DFT results

amorphous SiO2 with 4.1 OH per nm², reaction O-H* + WCl5 → O-WCl4* + HCl, 1.45 nm² cell; HSE06-D3(BJ)//r²SCAN+rVV10 (remark: not checked against measurements; one patch of a glass that a learned potential made; the slab has a lower form); reaction energy (from the separated reactants to the adsorbed products) -0.64 eV; reaction energy (from the separated reactants to the separated products) -0.64 eV; reaction energy (from the separated reactants to the separated products, with the surface annealed) -0.77 eV; desorption energy of the gaseous product 0.00 eV
V_O defect in amorphous InGaZnO4 generated with a cooling rate of 270 K/ps, EF at the CBM, referenced to ½O2; HSE06 (remark: a learned potential made the glass; not checked against measurements); standard deviation over sites of the formation energy (charge +2) 0.73 eV
clean (100) surface of TiN, WF6 adsorbed on a full inhibitor layer of butanethiol (bound by BuSH → C4H9S* + ½ H2; 5.6 per nm²), less one molecule per cell,, 1.78 nm² surface unit cell, gas-phase pressure of 10 Pa; transition-state theory on rev-vdW-DF2//r²SCAN+rVV10 (remark: not checked against measurements; it binds more strongly between the inhibitors; the reference layer relaxed to a lower form; with estimated vibrations); log10 of the equilibrium fractional coverage by the intact molecule, ignoring reactions (400 °C) -8.9
a-InZnO (In:Zn = 1:3), O atom (bonded to 1 In and 3 Zn; 3.09 Å from the defect) at an O vacancy holding one H (charge -1; as H on metal; the missing O was bonded to 1 In and 3 Zn; nearest metals In at 1.4 Å, Zn at 1.8 Å, Zn at 2.1 Å, Zn at 2.7 Å and Zn at 3.3 Å); LAK on r²SCAN geometries (remark: such values missed their lab check; a learned potential made the glass; it may ionize in a larger cell; metals trap two of the electrons, and in HSE06 such forms are almost never as stable as charge +1); quadrupole coupling C_Q of ¹⁷O -2.48 MHz
dissociative ionization of gaseous SiH2(OSiH3) by electron impact to give SiH2, rearranged SiH3O⁺ and 2 outgoing electrons; PBE0-D3(BJ)//ωB97X-D3(BJ) (remark: not checked against measurements); thermochemical threshold energy at 0 K 10.79 eV
the reaction SiH2N(C(CH3)(NCH3))(CH3)* → Me-amd* + SiH2* on Si-terminated IrSi(011) (axes b < a < c), Me-amd: N,N'-dimethylacetamidinate; harmonic transition-state theory on optB88-vdW//rev-vdW-DF2 (remark: the same calculation in rev-vdW-DF2 missed its lab check on barriers); log10 of the forward rate constant in s⁻¹ (200 °C) 6.2; log10 of the forward rate constant in s⁻¹ (300 °C) 7.3; log10 of the forward rate constant in s⁻¹ (400 °C) 8.1; log10 of the backward rate constant in s⁻¹ (300 °C, per site at unit coverages) 6.0
aqueous [Co(C4H5NO4)(H2O)3], octahedral, quartet, ligand bound by 1 amine N and 2 carboxyl O; ligand, in any protonation state: iminodiacetate; B3LYP-D4/C-PCM with no outer waters; highest harmonic wavenumber 3831 cm-1
first intermediate in the aqueous cleavage of the Si-F bond of Si(OH)2F-F by acid hydrolysis with H3O⁺, 3 further explicit waters, etchant at 1 mol/L, associative path; at this point: adduct; B3LYP-D4/C-PCM; Si-F distance (bond to the leaving group) 1.626 Å
reaction SiHCl2Br(g) → SiCl2Br(g) + H(g); PBE0-D3(BJ)//ωB97X-D3(BJ) (remark: not checked against measurements); bond dissociation energy at 0 K 3.63 eV
Rh atom occupying an Ru site in amorphous Ru50Ta50, site average; PBEsol on r²SCAN geometries (remark: not checked against measurements; a learned potential made the glass; only 2 sites gave a value; sites were chosen for an easy hop of the host's atom); binding energy to a neighbouring Ru vacancy (positive if they attract) 0.10 eV; barrier to hop into a neighbouring Ru vacancy 0.70 eV
the aqueous conversion of [Ta(O2)2(OH)2(H2O)]⁻ (distorted pentagonal bipyramidal, singlet, ligand bound by 4 O) to [Ta(O2)2(OH)2]⁻ (trigonal prismatic, singlet, ligand bound by 4 O), balanced by liquid water; ligand, in any protonation state: peroxide; LC-ωPBE-D3(BJ)/SMD//B3LYP-D4 with no outer waters (remark: not checked against measurements); standard Gibbs energy change at 25 °C 6.1 kJ/mol
(Mg, Hf)-codoped w-AlN with Mg on 16.7% and Hf on 16.7% of cation sites, (0001) layer biaxially strained by 0%, one Al32Mg8Hf8N48 quasirandom cell, no configurational averaging; PBEsol (remark: not checked against measurements); lattice constant a 3.244 Å; lattice constant c 5.033 Å
HfF4(100) surface, ligand transfer F* + SOCl2 → Cl* + SOFCl, which hands Cl to a top Hf atom (originally bonded to 6 F), in-plane supercell area: 1.52 nm2; RPBE//r²SCAN+rVV10 (remark: not checked against measurements); adsorption energy before reaction (negative if bound) 0.24 eV; reaction energy (from the separated reactants to the separated products) 0.37 eV; reaction energy (from the separated reactants to the adsorbed products, before desorption) 0.97 eV; desorption energy of the gaseous product -0.60 eV
m-HfO2(001) on a-SiO2, O atom (bonded to 1 Si at 1.62 Å and 1 Hf at 1.98 Å with an angle of 139°; bonded to the added Hf; 2.4 Å into the amorphous SiO2 from the interface) at interstitial Hf (charge 0; 1.1 Å into the amorphous SiO2 from the interface) in a stack; PBEsol ΔSCF on HSE06 geometries (remark: atoms' shifts narrowly missed their lab check; one small model of the interface; includes a wider rearrangement of the stack; atoms move off their sites; includes this model's interface dipole); core-level O 1s binding-energy shift (relative to the mean line inside the monoclinic HfO2 without the defect) 0.07 eV; initial-state part of the O 1s shift (relative to the mean line inside the monoclinic HfO2 without the defect) -0.45 eV; final-state (screening) part of the O 1s shift (relative to the mean line inside the monoclinic HfO2 without the defect) 0.52 eV
AlN(0001), with NH2 on three in four of the top Al atoms and NH3 on the rest, etch step *Al + *NH2 + HF(g) + HF(g) → *Al-F + HF(g) + NH3(g) (HF turning NH2 into NH3, with a second HF as the proton's relay), 1.00 nm² cell; RPBE//r²SCAN+rVV10 (remark: not checked against measurements; includes a rearrangement after desorption; the polar slab has an unscreened field); desorption energy of both gaseous products -2.63 eV
the gas-phase dissociative ionization e⁻ + Ru(MeCp)2 → Ru(MeCp)⁺ + MeCp + 2 e⁻; r²SCAN-D4//ωB97X-D3(BJ) (remark: not checked against measurements); thermochemical threshold energy at 0 K 11.34 eV
ZrO2 (polar orthorhombic Pca2₁) doped with Al on 18.8% of the cation sublattice and charge-balanced by vacancies on 4.69% of O sites, fully relaxed, single Zr26Al6O61 SQS; PBEsol (remark: not checked against measurements; the polar phase is strongly distorted); lattice constant a 5.208 Å; lattice constant b 4.986 Å; lattice constant c 5.048 Å
the gas-phase dissociation Zr(OMe)4(CO) → Zr(OMe)3(CO) + OCH3; PBE0-D3(BJ)//ωB97X-D3(BJ) (remark: not checked against measurements); bond dissociation energy at 0 K 4.02 eV
substitutional Ni on one Si site 0.6 Å below the Si-terminated C54-TiSi2(111) surface, lattice parameters a < b < c, Ni moves off the lattice site on relaxation; BEEF-vdW on rescaled rev-vdW-DF2 geometries (remark: the same calculation in rev-vdW-DF2 missed its lab check on pure metals; the clean surface is partly reconstructed); substitution energy (Ni taken from ferromagnetic solid Ni, Si returned to solid Si) 0.38 eV; segregation energy (from the like site 4.4 Å deep, negative if this site is favored) -0.30 eV
a free-standing (010) film of 12 cation layers cut from polar orthorhombic (Pca21) HfO2, polar axis c, bare; r²SCAN+rVV10 (remark: not checked against measurements); polar displacement in the film's middle as a share of the bulk's (along the bulk's direction) 101 %; polar displacement of the cations relative to the anions in the film's middle (in-plane magnitude) 0.290 Å; polar displacement of the cations relative to the anions in the film's middle (out-of-plane magnitude) 0.000 Å
Al2La (space group Fd-3m), jump of one host La atom into a neighboring La vacancy, 3.52 Å jump with fractional vector 0.25, 0.25, 0.25; LAK + a wind-force scattering model (remark: the same calculation in r2SCAN missed its lab check; its sign is often wrong in transition metals); electron-wind coefficient K, the wind's effective charge times the resistivity (negative if pushed along the electron flow) (current along the jump) -154 μΩ cm
ScAg2In (space group Fm-3m); r²SCAN + Boltzmann transport with electron-phonon scattering (remark: this method missed its lab check); phonon-limited resistivity at 295 K 19.6 μΩ cm; electron mean free path at 295 K, as ρλ over the phonon-limited resistivity 7.84 nm
the gas-phase reaction V(OiPr)4 + H2O → V(OH)(OiPr)3 + iPrOH; ωB97M-V//PBE0-D3(BJ) (remark: not checked against measurements; the saddle lies below the separated products; the barrier from the reactants' complex may be much higher); activation enthalpy at 298 K (one step, from separated reactants) 15.5 kJ/mol; Gibbs energy of activation at 298 K and 1 bar (one step, from separated reactants) 65 kJ/mol; Gibbs energy of activation at 500 K and 1 bar (one step, from separated reactants) 98 kJ/mol; Gibbs energy of activation at 700 K and 1 bar (one step, from separated reactants) 130 kJ/mol
bare (0001)-oriented slab of hexagonal La2O3, N atom (in C2H6N; bonded to 2 C, and to 2 La of the surface) of the adsorbed product of the step Hf(NMe2)4 → Hf(NMe2)3* + NMe2*, surface concentration Γ = 0.83 nm⁻²; r²SCAN on r²SCAN+rVV10 geometries (remark: the product may have lower forms); Bader charge of N (ground state) -1.27 e